Calculated properties

1. CuBe$_2$BSe$_4$ in I-42m, tetragonal: r²SCAN atomic volume 17.0 Å³ per atom
2. Ca2YS3 in P-3m1: r²SCAN atomic volume 22.2 Å³ per atom
3. KScBr$_4$ in P2/c, monoclinic: HSE atomic volume 35.9 Å³ per atom
4. BaSnGe in Pnma, orthorhombic: r²SCAN atomic volume 33.8 Å³ per atom